| Formula | Space group | Method | Remark | Formation energy [eV/atom] |
|---|---|---|---|---|
| Au2PBi | I-42d | SCAN+rVV10 | doubtful: it includes the strain energy of another functional's geometry | 0.04 |
| Ga2CuAgO4 | P-6m2 | HSE06 hybrid DFT | - | -1.39 |
| C12H10N2Te2 | P1 | rVV10 | - | 0.02 |
| Mn6ZnGe | P-6m2 | r2SCAN meta-GGA | doubtful: it includes the strain energy of another functional's geometry | 0.24 |